Simulation summary

At the DFT (r2SCAN) level, Mg16AgZn12 (Cm) shows a N_4d(E<sub>F</sub>) of Ag in states/(eV·Ag atom) of 0.031 and a N_3d(E<sub>F</sub>) of Zn in states/(eV·Zn atom) of 0.006.
According to r2SCAN+rVV10, PaCs<sub>4</sub>O<sub>5</sub> (I4) has a N_6d(E<sub>F</sub>) of Pa in states/(eV·Pa atom) of 0.009, a N_5f(E<sub>F</sub>) of Pa in states/(eV·Pa atom) of 0.49 and a N_2p(E<sub>F</sub>) of O in states/(eV·O atom) of 1.09.
At the DFT (r2SCAN) level, Co<sub>3</sub>CrP<sub>4</sub> (Pm) shows a N_3d(E<sub>F</sub>) of Cr in states/(eV·Cr atom) of 0.73, a N_3d(E<sub>F</sub>) of Co in states/(eV·Co atom) of 0.34 and a N_3p(E<sub>F</sub>) of P in states/(eV·P atom) of 0.084.
According to DFT (r2SCAN), Ca2AgIn (P4/mmm) has a N_3d(E<sub>F</sub>) of Ca in states/(eV·Ca atom) of 0.48, a N_4d(E<sub>F</sub>) of Ag in states/(eV·Ag atom) of 0.052, a N_5s(E<sub>F</sub>) of In in states/(eV·In atom) of 0.031 and a N_5p(E<sub>F</sub>) of In in states/(eV·In atom) of 0.87.